Computed values

Q: What does r²SCAN give for MgB₂O₄ (magnesium metaborate) [Fdd2, #43]?
A: The enthalpy of formation is -2.53 eV/atom.

Task: estimate the r²SCAN result for Cr₄Tc₂NiAl₂B₆ [Cmmm, #65].
Answer: enthalpy of formation -0.48 eV/atom

Task: estimate the HSE06 result for Ra₄AcThMo₂O₁₂ [P2/m, #10].
Answer: enthalpy of formation -2.74 eV/atom

Task: estimate the r2SCAN+U+rVV10 result for Co₂HfSnO₆ [R3, #146].
Answer: enthalpy of formation -2.17 eV/atom

Q: What does r2SCAN+rVV10 give for Ru₂WO₇ [P2₁/c, #14]?
A: The enthalpy of formation is -1.60 eV/atom.

Q: What does r²SCAN give for Mn₄WN₅ [I-4, #82]?
A: The enthalpy of formation is -0.57 eV/atom.

Q: What does r2SCAN+rVV10 give for YCuTeS [P2₁/c, #14]?
A: The enthalpy of formation is -1.37 eV/atom.

Q: What does r2SCAN+U give for Mn3Fe8O16 [P2]?
A: The enthalpy of formation is -1.75 eV/atom.